formula & method & remark & result \\
\hline
bilayer SbI3 & r2SCAN+rVV10 & this method failed a lab check: normal stiffness & normal stiffness 33.2 GPa/nm \\
Sb2Te2Se(0001) [R-3m]/Ge(111) [Fd-3m] interface, lattice match 2 & r2SCAN+rVV10 with HSE06 band edges & - & valence offset (film less substrate) -0.257 eV; conduction offset (film less substrate) -0.721 eV \\
MoSi2/InAlP2(110) Schottky junction & r²SCAN & - & interface energy 1.87 J/m² \\
ZrS2(0001) [P-3m1]/MoTe2(0001) [P63/mmc] interface & r2SCAN+rVV10 with HSE06 band edges & - & valence offset (film less substrate) -0.760 eV; conduction offset (film less substrate) -0.297 eV \\
Pm-3m Sr3BiN(110) on Fd-3m Si(110) & r2SCAN+rVV10 with HSE06 band edges & - & valence offset (film less substrate) 0.396 eV; conduction offset (film less substrate) 0.00473 eV \\
Ir(001) on LiCl(110) (rock salt structure) & r2SCAN+rVV10 & - & spacing 2.32 Å \\
PtSi(011) [Pnma] on top of Cu(111) [Fm-3m] & r2SCAN+rVV10 & - & work of separation 2.77 J/m²; shortest distance across 2.21 Å; contact potential 0.0969 eV \\
LaSeF(0001) [P63/mmc]/PbSe(111) [Fm-3m] interface & r2SCAN+rVV10 with HSE06 band edges & - & valence offset (film less substrate) -1.17 eV; conduction offset (film less substrate) 0.968 eV \\
SrBr2(001) [P4/n] on top of ZnTe(100) [F-43m] & r2SCAN+rVV10 & - & work of separation 0.344 J/m²; shortest distance across 2.40 Å; interface dipole -0.431 eV \\
Cr2AlC(0001) [P63/mmc] on top of TaN(10-10) [P-62m] & r2SCAN+rVV10 & - & work of separation 4.57 J/m²; shortest distance across 1.90 Å; contact potential 0.0161 eV \\
LaSi2/InAs(001) Schottky junction & r2SCAN with HSE06 band edges & this method failed a lab check: a barrier's change between two contacts on one III–V crystal; this method failed a lab check: a barrier's change between two nitrides or other such compounds on Si or Ge & electron barrier -0.624 eV; hole barrier 0.873 eV \\
In2Se3-tet/PtO2 heterobilayer & r2SCAN+rVV10 & - & binding energy 14.2 meV/Å²; spacing 3.01 Å; interface dipole -0.222 eV \\
Sb2Te(0001) [P-3m1]/SiSe2(100) [Ibam] interface & r2SCAN+rVV10 with HSE06 band edges & this method failed a lab check: a barrier's change between two metals on one substrate & electron barrier 0.659 eV; hole barrier 2.00 eV \\
W(110) [Im-3m] on top of SrSi6N8(100) [Imm2] & r2SCAN+rVV10 & this method failed a lab check: work of separation & work of separation 3.16 J/m² \\
Pmmn CuTe(001) on P42/mnm TiO2(110) & r2SCAN+rVV10 & - & shortest distance across 3.16 Å; interface dipole -0.586 eV \\
I41/amd ScVO4(100) on I-42d AgAlTe2(101) & r2SCAN+rVV10 with HSE06 band edges & - & valence offset (film less substrate) -3.53 eV; conduction offset (film less substrate) -1.36 eV \\
R-3m Cs2O(0001) on P63/mmc MoTe2(0001) & r2SCAN+rVV10 with HSE06 band edges & - & valence offset (film less substrate) 0.500 eV; conduction offset (film less substrate) 1.56 eV \\
Au(100) [Fm-3m]/PbZrO3(001) [Pbam] interface & r2SCAN+rVV10 with HSE06 band edges & this method failed a lab check: a barrier's change between two metals on one substrate & electron barrier 1.53 eV; hole barrier 2.00 eV \\
CaNb2O6(100) [Pbcn]/ZnO(11-20) [P63mc] interface & r2SCAN+rVV10 with HSE06 band edges & - & valence offset (film less substrate) -0.955 eV; conduction offset (film less substrate) 1.81 eV \\
RuAl(110) [Pm-3m] on top of MgAl2O4(110) [Fd-3m] & r2SCAN+rVV10 & this method failed a lab check: work of separation & work of separation 1.35 J/m² \\
P42/nmc HfO2(001) on R-3c TeO3(01-12) & r2SCAN+rVV10 with HSE06 band edges & - & valence offset (film less substrate) 1.19 eV; conduction offset (film less substrate) 4.35 eV \\
Be(0001) [P63/mmc] on top of GeO2(100) [P42/mnm] & r2SCAN+rVV10 & - & shortest distance across 1.52 Å; interface dipole -0.191 eV \\
P63/mmc MoS2(0001) on P63/mmc WS2(0001) & r2SCAN+rVV10 & - & work of separation 0.352 J/m²; shortest distance across 3.54 Å; interface dipole 0.0375 eV \\
Li2AgSb(110) [F-43m]/Si(110) [Fd-3m] interface & r2SCAN+rVV10 with HSE06 band edges & - & valence offset (film less substrate) 0.608 eV; conduction offset (film less substrate) 0.157 eV \\
CuAlS2(101) [I-42d] on top of BaTiF6(11-20) [R-3m] & r2SCAN+rVV10 & - & work of separation 0.378 J/m²; shortest distance across 1.78 Å; interface dipole 1.17 eV \\
Cu2HgGeS4(001) [I-42m] on top of Ba2MgWO6(100) [Fm-3m] & r2SCAN+rVV10 & - & work of separation 1.00 J/m²; shortest distance across 1.90 Å; interface dipole 2.10 eV \\
ZrRu(110) [Pm-3m] on top of CdTe(110) [F-43m] & r2SCAN+rVV10 & this method failed a lab check: work of separation & work of separation 1.86 J/m² \\
monolayer TiS3 on Pd(100) & r2SCAN+rVV10 & - & unrelaxed work of separation 1.55 J/m²; spacing 2.12 Å; work function of the contact 5.16 eV; change of vacuum level on adding the sheet -0.133 eV \\
SiC(100) [F-43m] on top of LiBr(100) [Fm-3m] & r2SCAN+rVV10 & - & shortest distance across 1.99 Å \\
TiSb2(112) [I4/mcm]/ZnPtF6(01-12) [R-3] interface & r2SCAN+rVV10 with HSE06 band edges & this method failed a lab check: a barrier's change between two metals on one substrate & electron barrier 0.616 eV; hole barrier 3.65 eV \\
TaC(100) [Fm-3m] on top of AlInN2(010) [Pmc21] [wurtzite (10-10)] & r2SCAN+rVV10 & - & shortest distance across 2.19 Å; interface dipole -0.339 eV \\
BN(110) [F-43m] on top of HfS2(0001) [P-3m1] & r2SCAN+rVV10 & - & work of separation 0.299 J/m²; shortest distance across 3.22 Å; interface dipole -0.0733 eV \\